We ran r2SCAN+rVV10 on triclinic Hf₂Si₂Te₃S₄ [P1̄] and found that its net spin moment is 0.00 μB/atom.
We ran r2SCAN on Sr16Ti16O47S [Fmm2] and found that its calculated band gap in the presence of spin-orbit coupling is 1.88 eV.
When Sr3As8Te3 [P21/m] is calculated with r2SCAN+rVV10, the formation energy is -0.84 eV atom⁻¹.
We ran r2SCAN on cubic RbKTa₂O₆ [Fm3̄m] and found that its cell volume per atom is 12.9 A^3/atom.
We ran r2SCAN+rVV10 on orthorhombic W₅NiSi₁₀P₂₀ [Cmc2₁] and found that its net spin moment is 0.00 μB/atom.
We ran r2SCAN on the (111) facet of cubic ZrNi₄In [F4̄3m] and found that its surface formation energy is 1.83 J/m².
When triclinic Ca₁₇CuMo₅ReO₃₆ [P1] is calculated with r2SCAN, the cell volume per atom is 13.8 A^3/atom.
We ran optB86b-vdW on triclinic Ru₁₁HIO₄₇ [P1] and found that its formation energy is -0.73 eV atom⁻¹.